First-principles data

gaseous C2F5Br, name: bromopentafluoroethane / binary-encounter-Bethe (BEB) theory on Hartree-Fock orbitals with an ωB97M-V threshold (remark: not checked against measurements) / Maxwellian electron-impact ionization rate coefficient at Te = 2 eV 1e-16 m³/s / Maxwellian electron-impact ionization rate coefficient at Te = 3 eV 1e-15 m³/s / Maxwellian electron-impact ionization rate coefficient at Te = 5 eV 7.9e-15 m³/s / Maxwellian electron-impact ionization rate coefficient at Te = 10 eV 5e-14 m³/s